Computed values

Sc8SnS4 (#87) | DFT-r2SCAN | enthalpy of formation -1.36 eV/atom